Computed values

PET-OMAD-S (machine-learned potential) predicts that ordered Sr0.75Ca0.25 (No. 194) has an alloy formation energy referenced to the P63/mmc phases of strontium and calcium of 7.840 meV atom⁻¹. MEAM (force field) predicts that B2 CoTi has a volume per atom of 12 A^3/atom.